Computed values

Within r²SCAN, the (010) surface of Zr2TiN2 [C2/m] is found to have a surface energy γ of 1.69 J/m².

the Zr$_5$SiSb$_3$ (0001) surface [P6$_3$/mcm, #193] was studied in r2SCAN+rVV10, where its surface energy γ equals 1.66 J/m².

the PtCa$_3$Sr (010) surface [Cmmm, #65] was studied in r²SCAN, where its surface energy γ equals 0.39 J/m².

the Co$_3$MnGe$_2$ (11$\bar{2}$0) surface [P$\bar{3}$m1, #164] was studied in r²SCAN, where its surface energy γ equals 1.66 J/m².

Within r²SCAN, the (001) surface of CeHfNi2 [Amm2] (no spin) is found to have a surface energy γ of 1.33 J/m².

The (11-20) surface of CaZnPb [P63mc] was studied in r²SCAN, where its surface energy γ equals 0.82 J/m².

The (11-21) surface of Hf6PtAl2 [P-62m] was studied in r²SCAN, where its surface energy γ equals 1.95 J/m².

the Zr$_5$GeSb$_3$ (10$\bar{1}$0) surface [P6$_3$/mcm, #193] was studied in r²SCAN, where its surface energy γ equals 1.19 J/m².